Relaxed structures from a DFT study of MoF5 adsorbed on Mo(110) precovered with 10.7 NH per nm²

They can include metastable forms and reference structures, such as a clean host or a free molecule. Learned potentials proposed many of the starting structures, and made any amorphous part.

A slab (F5H12Mo65N12), relaxed in rev-vdW-DF2 with the first 32 atoms held:
94
Lattice="10.9074 0 0 -3.6358 10.2836 0 0 0 25" pbc="T T F"
Mo 0 0 6
Mo 2.727 0 6
Mo 5.454 0 6
Mo 8.181 0 6
Mo -0.909 2.571 6
Mo 1.818 2.571 6
Mo 4.545 2.571 6
Mo 7.272 2.571 6
Mo -1.818 5.142 6
Mo 0.909 5.142 6
Mo 3.636 5.142 6
Mo 6.363 5.142 6
Mo -2.727 7.713 6
Mo 0 7.713 6
Mo 2.727 7.713 6
Mo 5.454 7.713 6
Mo 0.909 1.285 8.226
Mo 3.636 1.285 8.226
Mo 6.363 1.285 8.226
Mo 9.089 1.285 8.226
Mo 0 3.856 8.226
Mo 2.727 3.856 8.226
Mo 5.454 3.856 8.226
Mo 8.181 3.856 8.226
Mo -0.909 6.427 8.226
Mo 1.818 6.427 8.226
Mo 4.545 6.427 8.226
Mo 7.272 6.427 8.226
Mo -1.818 8.998 8.226
Mo 0.909 8.998 8.226
Mo 3.636 8.998 8.226
Mo 6.363 8.998 8.226
Mo 4.526 2.598 10.444
Mo -1.784 5.164 10.422
Mo 0 7.711 10.448
Mo -0.958 10.253 10.401
Mo 5.398 0.009 10.461
Mo 8.116 0.037 10.501
Mo 10.844 0.019 10.464
Mo 1.8 2.595 10.455
Mo 7.232 2.606 10.469
Mo 9.972 2.612 10.502
Mo 0.929 5.144 10.458
Mo 3.653 5.122 10.49
Mo 6.356 5.146 10.454
Mo 2.718 7.717 10.478
Mo 5.434 7.72 10.461
Mo 8.167 7.712 10.454
Mo 0.692 1.214 12.636
Mo 3.299 1.154 12.615
Mo 5.976 1.296 12.698
Mo 2.843 3.78 12.683
Mo 0.101 3.856 12.743
Mo 8.286 4.124 12.668
Mo 1.953 6.5 12.694
Mo 4.663 6.504 12.711
Mo 7.374 6.558 12.664
Mo -1.901 9.01 12.734
Mo 6.245 9.083 12.746
Mo 8.783 1.411 12.758
Mo 5.71 3.927 12.799
Mo -0.771 6.467 12.77
Mo 0.824 9.012 12.774
Mo 3.542 9.09 12.761
N 4.401 2.504 13.715
N 7.297 2.605 13.798
N -0.521 2.215 13.892
N 6.055 7.397 13.947
N -1.208 4.827 13.999
N 0.621 7.34 13.994
N 3.304 7.282 14.043
N -2.157 7.364 13.968
N -3.229 9.94 13.954
N -0.526 9.934 14.003
N 2.206 9.982 14.019
N 4.944 10.039 13.993
F 1.772 4.006 14.508
H 4.389 2.546 14.747
H 7.25 2.661 14.827
F 5.428 4.615 14.768
H -0.522 2.277 14.918
H 3.222 7.837 14.906
H -1.208 4.857 15.025
H 0.704 7.27 15.017
H 5.925 7.342 14.968
H -2.256 7.401 14.988
H -3.284 10.028 14.974
H -0.562 9.967 15.028
H 2.176 10.034 15.044
H 4.905 10.04 15.02
Mo 3.429 5.375 15.053
F 1.945 6.091 16.054
F 4.553 6.473 16.182
F 3.555 3.889 16.263

A slab (F5H12Mo65N12), relaxed in rev-vdW-DF2 with the first 32 atoms held:
94
Lattice="10.9074 0 0 -3.6358 10.2836 0 0 0 25" pbc="T T F"
Mo 0 0 6
Mo 2.727 0 6
Mo 5.454 0 6
Mo 8.181 0 6
Mo -0.909 2.571 6
Mo 1.818 2.571 6
Mo 4.545 2.571 6
Mo 7.272 2.571 6
Mo -1.818 5.142 6
Mo 0.909 5.142 6
Mo 3.636 5.142 6
Mo 6.363 5.142 6
Mo -2.727 7.713 6
Mo 0 7.713 6
Mo 2.727 7.713 6
Mo 5.454 7.713 6
Mo 0.909 1.285 8.226
Mo 3.636 1.285 8.226
Mo 6.363 1.285 8.226
Mo 9.089 1.285 8.226
Mo 0 3.856 8.226
Mo 2.727 3.856 8.226
Mo 5.454 3.856 8.226
Mo 8.181 3.856 8.226
Mo -0.909 6.427 8.226
Mo 1.818 6.427 8.226
Mo 4.545 6.427 8.226
Mo 7.272 6.427 8.226
Mo -1.818 8.998 8.226
Mo 0.909 8.998 8.226
Mo 3.636 8.998 8.226
Mo 6.363 8.998 8.226
Mo -0.028 0.076 10.438
Mo -0.926 2.64 10.434
Mo 3.656 5.08 10.446
Mo 9.058 5.218 10.443
Mo -0.014 7.718 10.441
Mo 5.431 7.726 10.443
Mo -2.745 7.787 10.438
Mo 2.73 0.006 10.475
Mo 8.128 0.021 10.492
Mo 4.562 2.533 10.489
Mo 1.816 2.588 10.454
Mo 7.233 2.606 10.451
Mo 0.91 5.151 10.466
Mo 6.329 5.161 10.463
Mo 2.74 7.656 10.489
Mo 1.836 10.237 10.485
Mo 3.561 1.144 12.686
Mo 0.788 1.385 12.744
Mo 8.934 1.722 12.664
Mo 2.662 3.708 12.717
Mo -0.164 3.935 12.719
Mo 8.028 4.262 12.668
Mo 4.574 6.052 12.741
Mo 1.841 6.289 12.677
Mo 7.149 6.847 12.659
Mo 6.259 9.386 12.651
Mo 6.39 0.845 12.815
Mo 5.499 3.44 12.816
Mo -0.973 6.533 12.759
Mo 3.724 8.618 12.783
Mo 0.888 8.836 12.765
Mo -1.918 9.101 12.755
N 8.322 0.038 13.697
N 6.402 5.174 13.683
N 7.26 2.569 13.762
N 5.477 7.72 13.757
N 2.318 2.106 13.953
N -0.528 2.342 13.99
N -1.428 4.907 13.982
N 0.553 7.186 13.977
N -2.311 7.478 14
N -0.401 9.839 13.971
N -3.236 10.059 13.998
N 2.312 9.478 14.068
F 1.385 4.606 14.273
H 8.268 0.021 14.725
H 6.36 5.168 14.713
H 7.254 2.618 14.793
H 5.526 7.669 14.785
F 4.828 3.51 14.854
H 2.333 2.2 14.978
H -0.528 2.411 15.015
H -1.422 4.888 15.008
H 0.655 7.157 14.998
H -2.331 7.501 15.026
H -0.443 9.915 14.994
H -3.27 10.094 15.023
Mo 3.399 5.127 15.102
H 2.233 9.431 15.092
F 2.4 6.534 15.913
F 4.921 5.86 15.992
F 2.761 3.655 16.179

A slab (F5H12Mo65N12, net moment 0.9 μB), relaxed in rev-vdW-DF2 with the first 32 atoms held:
94
Lattice="10.9074 0 0 -3.6358 10.2836 0 0 0 25" pbc="T T F"
Mo 0 0 6
Mo 2.727 0 6
Mo 5.454 0 6
Mo 8.181 0 6
Mo -0.909 2.571 6
Mo 1.818 2.571 6
Mo 4.545 2.571 6
Mo 7.272 2.571 6
Mo -1.818 5.142 6
Mo 0.909 5.142 6
Mo 3.636 5.142 6
Mo 6.363 5.142 6
Mo -2.727 7.713 6
Mo 0 7.713 6
Mo 2.727 7.713 6
Mo 5.454 7.713 6
Mo 0.909 1.285 8.226
Mo 3.636 1.285 8.226
Mo 6.363 1.285 8.226
Mo 9.089 1.285 8.226
Mo 0 3.856 8.226
Mo 2.727 3.856 8.226
Mo 5.454 3.856 8.226
Mo 8.181 3.856 8.226
Mo -0.909 6.427 8.226
Mo 1.818 6.427 8.226
Mo 4.545 6.427 8.226
Mo 7.272 6.427 8.226
Mo -1.818 8.998 8.226
Mo 0.909 8.998 8.226
Mo 3.636 8.998 8.226
Mo 6.363 8.998 8.226
Mo 10.878 0.074 10.438
Mo -0.927 2.64 10.434
Mo 3.656 5.079 10.445
Mo 9.058 5.217 10.444
Mo -0.015 7.717 10.441
Mo 5.431 7.725 10.444
Mo -2.747 7.785 10.438
Mo 2.729 0.006 10.475
Mo 8.126 0.019 10.492
Mo 4.561 2.531 10.489
Mo 1.816 2.587 10.455
Mo 7.232 2.606 10.453
Mo 0.909 5.151 10.469
Mo 6.328 5.158 10.463
Mo 2.736 7.654 10.489
Mo 1.835 10.236 10.486
Mo 3.559 1.141 12.686
Mo 0.787 1.384 12.744
Mo 8.933 1.724 12.665
Mo 2.666 3.706 12.722
Mo -0.167 3.932 12.722
Mo 8.024 4.264 12.671
Mo 4.571 6.06 12.727
Mo 1.842 6.294 12.667
Mo 7.142 6.844 12.66
Mo 6.257 9.387 12.651
Mo 6.388 0.845 12.816
Mo 5.494 3.436 12.816
Mo -0.975 6.529 12.759
Mo 3.723 8.621 12.779
Mo 0.886 8.836 12.764
Mo -1.921 9.098 12.753
N 8.321 0.04 13.698
N 6.387 5.171 13.684
N 7.258 2.57 13.761
N 5.47 7.72 13.755
N 2.315 2.101 13.953
N -0.529 2.34 13.993
N -1.43 4.907 13.984
N 0.555 7.181 13.973
N -2.314 7.475 13.998
N -0.404 9.837 13.971
N -3.237 10.057 13.998
N 2.311 9.475 14.069
F 1.399 4.608 14.278
H 8.267 0.022 14.726
H 6.354 5.166 14.715
H 7.252 2.618 14.793
H 5.516 7.67 14.782
F 4.827 3.485 14.878
H 2.323 2.18 14.979
H -0.529 2.406 15.018
H -1.425 4.888 15.011
H 0.666 7.14 14.993
H -2.334 7.497 15.024
H -0.447 9.91 14.994
H -3.27 10.092 15.023
H 2.232 9.426 15.093
Mo 3.408 5.073 15.158
F 2.413 6.504 15.937
F 4.937 5.829 16.009
F 2.714 3.614 16.207

A slab (F5H12Mo65N12), relaxed in rev-vdW-DF2 with the first 32 atoms held:
94
Lattice="10.9074 0 0 -3.6358 10.2836 0 0 0 25" pbc="T T F"
Mo 0 0 6
Mo 2.727 0 6
Mo 5.454 0 6
Mo 8.181 0 6
Mo -0.909 2.571 6
Mo 1.818 2.571 6
Mo 4.545 2.571 6
Mo 7.272 2.571 6
Mo -1.818 5.142 6
Mo 0.909 5.142 6
Mo 3.636 5.142 6
Mo 6.363 5.142 6
Mo -2.727 7.713 6
Mo 0 7.713 6
Mo 2.727 7.713 6
Mo 5.454 7.713 6
Mo 0.909 1.285 8.226
Mo 3.636 1.285 8.226
Mo 6.363 1.285 8.226
Mo 9.089 1.285 8.226
Mo 0 3.856 8.226
Mo 2.727 3.856 8.226
Mo 5.454 3.856 8.226
Mo 8.181 3.856 8.226
Mo -0.909 6.427 8.226
Mo 1.818 6.427 8.226
Mo 4.545 6.427 8.226
Mo 7.272 6.427 8.226
Mo -1.818 8.998 8.226
Mo 0.909 8.998 8.226
Mo 3.636 8.998 8.226
Mo 6.363 8.998 8.226
Mo 8.199 0.004 10.448
Mo 7.218 2.558 10.44
Mo -1.808 5.123 10.443
Mo 6.394 5.13 10.429
Mo -2.656 7.71 10.429
Mo 0.074 7.709 10.422
Mo 2.802 7.724 10.429
Mo 5.527 7.713 10.428
Mo -3.628 10.275 10.436
Mo -0.909 10.272 10.448
Mo 5.461 0.012 10.469
Mo 1.781 2.563 10.549
Mo 4.501 2.582 10.54
Mo 9.953 2.562 10.485
Mo 0.941 5.101 10.489
Mo 3.683 5.107 10.486
Mo 7.861 3.803 12.648
Mo 2.256 6.437 12.647
Mo -0.506 6.47 12.638
Mo 7.686 6.454 12.647
Mo 3.55 1.119 12.747
Mo 0.798 1.212 12.727
Mo 4.99 6.413 12.669
Mo 1.038 8.909 12.737
Mo 3.747 8.896 12.655
Mo 6.458 8.941 12.715
Mo 6.357 1.173 12.76
Mo 8.918 1.297 12.751
Mo -0.393 3.822 12.784
Mo -1.699 8.954 12.756
Mo 5.024 3.706 12.896
Mo 2.277 3.779 12.949
N 6.382 5.106 13.681
N -1.818 5.196 13.712
N 0.889 5.296 13.732
N 3.624 5.256 13.767
N 4.943 0.237 13.958
N 2.098 0.299 14
N 3.62 2.694 14.024
N 0.832 2.753 14.047
N -0.356 8.01 13.992
N 2.402 8.017 13.965
N 5.076 8.043 13.95
N 7.794 8.025 13.976
F 10.192 0.257 14.168
F 6.081 2.49 14.704
H 6.458 5.058 14.711
H 9.002 5.187 14.738
H 0.839 5.284 14.761
H 3.647 5.279 14.797
H 5.077 0.243 14.975
H 2.096 0.344 15.027
H 3.755 2.602 15.037
H -0.31 7.998 15.017
H 2.494 8.046 14.986
H 7.782 8.044 15.003
H 5.083 8.075 14.977
Mo 8.099 2.143 15.093
H 0.741 2.601 15.06
F 7.357 0.536 15.811
F 7.929 3.933 15.82
F 9.775 2.067 15.98

A slab (F5H12Mo65N12, net moment 1.7 μB), relaxed in rev-vdW-DF2 with the first 32 atoms held:
94
Lattice="10.9074 0 0 -3.6358 10.2836 0 0 0 25" pbc="T T F"
Mo 0 0 6
Mo 2.727 0 6
Mo 5.454 0 6
Mo 8.181 0 6
Mo -0.909 2.571 6
Mo 1.818 2.571 6
Mo 4.545 2.571 6
Mo 7.272 2.571 6
Mo -1.818 5.142 6
Mo 0.909 5.142 6
Mo 3.636 5.142 6
Mo 6.363 5.142 6
Mo -2.727 7.713 6
Mo 0 7.713 6
Mo 2.727 7.713 6
Mo 5.454 7.713 6
Mo 0.909 1.285 8.226
Mo 3.636 1.285 8.226
Mo 6.363 1.285 8.226
Mo 9.089 1.285 8.226
Mo 0 3.856 8.226
Mo 2.727 3.856 8.226
Mo 5.454 3.856 8.226
Mo 8.181 3.856 8.226
Mo -0.909 6.427 8.226
Mo 1.818 6.427 8.226
Mo 4.545 6.427 8.226
Mo 7.272 6.427 8.226
Mo -1.818 8.998 8.226
Mo 0.909 8.998 8.226
Mo 3.636 8.998 8.226
Mo 6.363 8.998 8.226
Mo 1.828 2.529 10.442
Mo 0.918 5.1 10.442
Mo 0.009 7.67 10.443
Mo -0.9 10.24 10.44
Mo 0.003 0.017 10.481
Mo 5.414 0.018 10.461
Mo 8.15 0.073 10.453
Mo -0.906 2.589 10.484
Mo 4.505 2.59 10.46
Mo 7.242 2.648 10.455
Mo -1.816 5.158 10.491
Mo 3.596 5.158 10.462
Mo 6.335 5.217 10.459
Mo -2.722 7.726 10.488
Mo 2.686 7.732 10.462
Mo 5.426 7.786 10.451
Mo 3.67 0.918 12.7
Mo 0.921 1.078 12.723
Mo 8.998 1.376 12.739
Mo 6.229 1.702 12.682
Mo 2.763 3.487 12.706
Mo 0.012 3.648 12.729
Mo 5.319 4.276 12.691
Mo 1.852 6.056 12.704
Mo -0.898 6.219 12.727
Mo 4.409 6.848 12.682
Mo 0.943 8.627 12.706
Mo -1.808 8.79 12.726
Mo 6.271 9.082 12.739
Mo 3.502 9.42 12.692
Mo 8.085 3.943 12.77
Mo 7.177 6.513 12.77
N 5.403 0.019 13.714
N 4.507 2.586 13.724
N 3.596 5.163 13.725
N 2.681 7.727 13.716
N -0.35 2.059 13.981
N 7.682 2.316 14.005
N -1.253 4.636 13.991
N 6.765 4.895 14.025
N -2.163 7.211 13.989
N 5.855 7.477 14.005
N -3.08 9.781 13.979
N 4.968 10.045 13.987
H 5.428 0.037 14.744
H 2.729 7.7 14.745
H 4.542 2.552 14.755
H 3.619 5.165 14.756
H -0.461 2.04 15.001
H 7.643 2.267 15.031
H -1.333 4.649 15.013
H -2.244 7.235 15.012
H 5.771 7.545 15.027
H -3.207 9.8 14.997
H 5.05 10.116 15.014
H 6.741 4.918 15.052
F 6.426 0.732 16.504
F 3.986 8.004 16.501
F 8.973 0.006 16.83
Mo 3.579 9.585 17.441
F 1.816 8.879 17.79
F 4.066 9.775 19.206

A slab (H12Mo64N12), relaxed in rev-vdW-DF2 with the first 32 atoms held:
88
Lattice="10.9074 0 0 -3.6358 10.2836 0 0 0 25" pbc="T T F"
Mo 0 0 6
Mo 2.727 0 6
Mo 5.454 0 6
Mo 8.181 0 6
Mo -0.909 2.571 6
Mo 1.818 2.571 6
Mo 4.545 2.571 6
Mo 7.272 2.571 6
Mo -1.818 5.142 6
Mo 0.909 5.142 6
Mo 3.636 5.142 6
Mo 6.363 5.142 6
Mo -2.727 7.713 6
Mo 0 7.713 6
Mo 2.727 7.713 6
Mo 5.454 7.713 6
Mo 0.909 1.285 8.226
Mo 3.636 1.285 8.226
Mo 6.363 1.285 8.226
Mo 9.089 1.285 8.226
Mo 0 3.856 8.226
Mo 2.727 3.856 8.226
Mo 5.454 3.856 8.226
Mo 8.181 3.856 8.226
Mo -0.909 6.427 8.226
Mo 1.818 6.427 8.226
Mo 4.545 6.427 8.226
Mo 7.272 6.427 8.226
Mo -1.818 8.998 8.226
Mo 0.909 8.998 8.226
Mo 3.636 8.998 8.226
Mo 6.363 8.998 8.226
Mo 4.532 2.592 10.437
Mo -1.787 5.167 10.422
Mo 0.913 5.158 10.434
Mo 6.368 5.154 10.426
Mo -0.949 10.269 10.423
Mo 5.404 0.006 10.47
Mo 8.116 0.036 10.496
Mo 10.846 0.019 10.465
Mo 1.81 2.594 10.459
Mo 7.238 2.609 10.454
Mo 9.976 2.619 10.506
Mo 3.646 5.122 10.466
Mo 0 7.711 10.456
Mo 2.713 7.7 10.501
Mo 5.428 7.714 10.486
Mo 8.168 7.721 10.459
Mo 2.789 3.789 12.604
Mo 0.699 1.204 12.659
Mo 3.304 1.167 12.666
Mo 5.967 1.28 12.711
Mo 8.777 1.402 12.74
Mo 0.083 3.823 12.715
Mo 5.686 3.94 12.684
Mo 8.268 4.142 12.671
Mo 1.979 6.433 12.714
Mo 4.704 6.488 12.705
Mo 7.388 6.557 12.69
Mo -1.891 9.002 12.749
Mo -0.758 6.456 12.781
Mo 0.828 8.995 12.777
Mo 3.55 9.092 12.776
Mo 6.253 9.088 12.762
N 4.366 2.647 13.732
N 7.27 2.612 13.778
N -0.516 2.217 13.903
N -1.191 4.808 14.001
N 0.66 7.305 14.015
N 3.356 7.333 13.961
N -2.14 7.357 13.991
N 6.055 7.382 13.979
N -3.217 9.935 13.979
N -0.508 9.928 14.026
N 2.21 9.975 14.034
N 4.951 10.043 14.011
H 4.399 2.627 14.761
H 7.25 2.625 14.808
H -0.591 2.239 14.926
H -1.21 4.832 15.027
H 0.67 7.348 15.041
H -2.224 7.41 15.012
H 3.296 7.416 14.981
H 6.009 7.435 15.002
H -3.26 10.014 15.001
H 4.923 10.049 15.039
H -0.543 9.92 15.053
H 2.167 9.971 15.06
